{"formula": "surface reaction Rh(acac)3(ads) → Rh(acac)2(ads) + acac(ads) on Rh(211) at an initial B coverage of 11.2 nm⁻²", "case": "1.78 nm² cell, acac: acetylacetonate", "xc": "optB88-vdW//rev-vdW-DF2", "remark": "the same calculation in rev-vdW-DF2 missed its lab check on clean surfaces' barriers; the surface itself rearranges; DFT didn't follow the whole path", "activation barrier from the adsorbed reactant [eV]": 1.21}
{"formula": "H loss from adsorbed N2H4 to give NH2NH* and H* on Ru(10-15) after preadsorption of 1.8 C5H5 per nm²", "case": "periodic surface cell of 1.69 square nanometres", "xc": "RPBE//rev-vdW-DF2", "activation barrier from the adsorbed reactant [eV]": 0.65, "reverse activation barrier from the separately adsorbed products [eV]": 1.32}